{"formula": "gaseous RuMe4", "case": "name: tetramethylruthenium", "xc": "ωB97X-D3(BJ)", "Hirshfeld atomic charge of Ru [e]": 0.50, "sum of Hirshfeld atomic charges within each CH3 ligand [e]": -0.13}
{"formula": "gaseous Ru(C2H4)(CO)3⁺", "case": "doublet, cation of: tricarbonyl(ethylene)ruthenium", "xc": "ωB97X-D3(BJ)", "Hirshfeld atomic charge of Ru [e]": 0.38, "Hirshfeld group charge of the ethene (C2H4) moiety [e]": 0.22, "min. signed Hirshfeld charge on one CO ligand [e]": 0.12, "most positive Hirshfeld charge on a single CO ligand [e]": 0.14, "Hirshfeld atomic spin population of ruthenium": 0.97, "Hirshfeld spin population on the ethylene ligand": 0.01}
{"formula": "gaseous RuOF3", "case": "name: trifluorooxoruthenium", "xc": "ωB97X-D3(BJ)", "Hirshfeld atomic charge of Ru [e]": 0.94, "Hirshfeld atomic charge of O [e]": -0.21, "algebraically smallest Hirshfeld charge of an individual fluorine atom [e]": -0.25, "most positive F net atomic charge by Hirshfeld partitioning [e]": -0.24, "Hirshfeld atomic spin population of ruthenium": 0.68, "Hirshfeld atomic spin population of oxygen": 0.18}
{"formula": "gaseous Ru(acac)⁻", "case": "quintet, anion of: (acetylacetonato)ruthenium", "xc": "ωB97X-D3(BJ)", "Hirshfeld atomic charge of Ru [e]": -0.39, "sum of Hirshfeld atomic charges over the acetylacetonate ligand [e]": -0.62, "Hirshfeld atomic spin population of ruthenium": 3.83, "Hirshfeld spin population on the acetylacetonato ligand": 0.17}
{"formula": "gaseous Ru(allyl)Br", "case": "name: (allyl)bromoruthenium", "xc": "ωB97X-D3(BJ)", "Hirshfeld atomic charge of Ru [e]": 0.42, "Hirshfeld charge of the allyl group [e]": -0.08, "Hirshfeld atomic charge of Br [e]": -0.35, "Hirshfeld atomic spin population of ruthenium": 1.93, "Hirshfeld spin population on the allyl ligand": 0.02, "Hirshfeld atomic spin population of bromine": 0.06}
{"formula": "gaseous RuH2F⁺", "case": "quintet, rearranged, cation of: fluorodihydridoruthenium", "xc": "ωB97X-D3(BJ)", "Hirshfeld atomic charge of Ru [e]": 0.98, "net charge on each H atom from Hirshfeld population analysis [e]": 0.10, "Hirshfeld atomic charge of F [e]": -0.17, "Hirshfeld atomic spin population of ruthenium": 3.58, "Hirshfeld spin density on each hydrogen atom": 0.03, "Hirshfeld atomic spin population of fluorine": 0.36}
{"formula": "gaseous Ru(EtCp)(CO)2⁻", "case": "singlet, anion of: dicarbonyl(ethylcyclopentadienyl)ruthenium", "xc": "ωB97X-D3(BJ)", "Hirshfeld atomic charge of Ru [e]": 0.13, "Hirshfeld charge on the EtCp ligand [e]": -0.48, "sum of the C and O Hirshfeld charges in each carbonyl ligand [e]": -0.33}
{"formula": "gaseous Ru(CO)2(NH3)", "case": "name: amminedicarbonylruthenium", "xc": "ωB97X-D3(BJ)", "Hirshfeld atomic charge of Ru [e]": 0.11, "min. signed Hirshfeld charge on one CO ligand [e]": -0.19, "most positive Hirshfeld charge on a single CO ligand [e]": -0.17, "net charge on the ammine ligand from Hirshfeld population analysis [e]": 0.25}
{"formula": "gaseous Ru(C2H4)(CO)⁺", "case": "doublet, cation of: carbonyl(ethylene)ruthenium", "xc": "ωB97X-D3(BJ)", "Hirshfeld atomic charge of Ru [e]": 0.71, "Hirshfeld group charge of the ethene (C2H4) moiety [e]": 0.19, "Hirshfeld charge on the CO ligand [e]": 0.10, "Hirshfeld atomic spin population of ruthenium": 1.00, "Hirshfeld spin population on the ethylene ligand": 0.02, "Hirshfeld spin population of the CO ligand": -0.01}
{"formula": "gaseous Ru(allyl)I(CO)3⁺", "case": "doublet, cation of: (allyl)tricarbonyliodoruthenium", "xc": "ωB97X-D3(BJ)", "Hirshfeld atomic charge of Ru [e]": 0.31, "Hirshfeld charge of the allyl group [e]": 0.21, "Hirshfeld atomic charge of I [e]": 0.13, "min. signed Hirshfeld charge on one CO ligand [e]": 0.11, "most positive Hirshfeld charge on a single CO ligand [e]": 0.13, "Hirshfeld atomic spin population of ruthenium": 0.31}
{"formula": "gaseous RuCl2(CO)3⁺", "case": "doublet, cation of: tricarbonyldichlororuthenium", "xc": "ωB97X-D3(BJ)", "Hirshfeld atomic charge of Ru [e]": 0.52, "net charge on each Cl atom from Hirshfeld population analysis [e]": -0.08, "min. signed Hirshfeld charge on one CO ligand [e]": 0.19, "most positive Hirshfeld charge on a single CO ligand [e]": 0.22, "Hirshfeld atomic spin population of ruthenium": 0.54, "Hirshfeld spin density on each chlorine atom": 0.23}
{"formula": "gaseous Ru(allyl)2(CO)⁻", "case": "doublet, anion of: bis(allyl)(carbonyl)ruthenium", "xc": "ωB97X-D3(BJ)", "Hirshfeld atomic charge of Ru [e]": 0.28, "Hirshfeld charge on each allyl ligand [e]": -0.48, "Hirshfeld charge on the CO ligand [e]": -0.32, "Hirshfeld atomic spin population of ruthenium": 0.70, "Hirshfeld spin population on each allyl ligand": 0.10, "Hirshfeld spin population of the CO ligand": 0.09}
{"formula": "gaseous Ru(CO)4(SMe2)", "case": "name: tetracarbonyl(dimethyl sulfide)ruthenium", "xc": "ωB97X-D3(BJ)", "Hirshfeld atomic charge of Ru [e]": 0.12, "min. signed Hirshfeld charge on one CO ligand [e]": -0.11, "most positive Hirshfeld charge on a single CO ligand [e]": -0.04, "Hirshfeld charge on the dimethyl sulfide ligand [e]": 0.26}
{"formula": "gaseous RuI(CO)⁻", "case": "triplet, anion of: carbonyliodoruthenium", "xc": "ωB97X-D3(BJ)", "Hirshfeld atomic charge of Ru [e]": -0.03, "Hirshfeld atomic charge of I [e]": -0.55, "Hirshfeld charge on the CO ligand [e]": -0.42, "Hirshfeld atomic spin population of ruthenium": 1.98, "Hirshfeld atomic spin population of iodine": 0.03, "Hirshfeld spin population of the CO ligand": 0.00}
{"formula": "gaseous Ru(CO)3(PF3)⁺", "case": "doublet, cation of: tricarbonyl(trifluorophosphine)ruthenium", "xc": "ωB97X-D3(BJ)", "Hirshfeld atomic charge of Ru [e]": 0.33, "min. signed Hirshfeld charge on one CO ligand [e]": 0.13, "most positive Hirshfeld charge on a single CO ligand [e]": 0.15, "Hirshfeld charge of the trifluorophosphine ligand [e]": 0.27, "Hirshfeld atomic spin population of ruthenium": 0.96, "net spin population on each carbon monoxide ligand by Hirshfeld partitioning": 0.01}
{"formula": "gaseous RuCpH(CO)2⁻", "case": "doublet, anion of: dicarbonyl(cyclopentadienyl)hydridoruthenium", "xc": "ωB97X-D3(BJ)", "remark": "the ion is at best metastable", "Hirshfeld atomic charge of Ru [e]": 0.23, "Cp ligand charge (Hirshfeld) [e]": -0.49, "Hirshfeld charge on the terminal H atom bonded to the central Ru [e]": -0.11, "min. signed Hirshfeld charge on one CO ligand [e]": -0.33, "most positive Hirshfeld charge on a single CO ligand [e]": -0.30, "Hirshfeld atomic spin population of ruthenium": 0.38}